DFT-PBEsol run on La3LuNi4Sn2 (Amm2) finished: lattice parameter a = 3.760 Å, unit-cell parameter b = 10.37 Å, length of lattice vector c = 10.61 Å, crystal density = 8.546 g/cm³, mean nearest-neighbour (NN) spacing = 2.699 Å
DFT (LDA) run on YNiIn (C2/m) (remark: doubtful: it includes the strain energy of another functional's geometry) finished: energy relative to the P-62m phase = 32.03 meV per atom
DFT (r2SCAN) run on Y5ScGa2O2 (Amm2) finished: calculated band gap E_g = 0.00 eV
MACE-MPA-0 (machine-learned potential) run on LaCu7O12 (Im-3) (remark: without LO-TO splitting) finished: top zone-centre optical mode = 503 1/cm